Calculated properties

Formula; Symmetry; Case; Functional; Remark; Result
Ba2 O6 Pb1 Zr1; P4/mmm, #123; -; DFT (PBEsol); -; "length of lattice vector a 4.234 Å; lattice constant c 8.423 Å; D_calc 7.359 g cm⁻³; avg. NN distance rNN 2.271 Å; average bond length from Pb to its 6 closest atoms 2.129 Å"
tetragonal WSi2; -; v_{W}×, 27-atom host supercell; DFT-LDA; -; "avg. 1NN radial relaxation around the defect (+ outward, − inward) -0.029 Å; largest host-atom relaxation distance 0.043 Å"
CoNiGeSi; P21; (100) surface, 9.0 Å film; DFT (PBEsol); -; work function Φ 4.63 eV
Bi2 In1 Sb1 Te6; Cm, #8; sheet, number of layers: 2; r2SCAN+D3(BJ); doubtful; ionization potential 5.04 eV